First-principles data

| formula | space group | case | method | remark | result |
|---|---|---|---|---|---|
| HfZr4Se10 | C2/m | - | PET-OMat-S+D3(BJ) (machine-learned potential) | - | shear modulus (Hill average) 29.05 GPa; Young's modulus (Hill average) 70.52 GPa; Poisson's ratio (Hill average) 0.214 |
| RhPt | P4/nmm | (110) facet, 7.7 Å thick | r²SCAN | - | mean distance to the nearest neighbour 2.645 Å; distance between the film's outermost nuclei 5.697 Å; shortest distance between two atoms 2.603 Å |
| Li4SrAs2 | R-3m | (11-20) facet, 4.4 Å thick | r²SCAN | - | ionization energy 3.0 eV |
| Hf5In2 | P-1 | In-site Ga (Ga_In), 1-in-8 replacement | HSE06 | doubtful: it includes the strain energy of another functional's geometry | substitution energy -0.1 eV |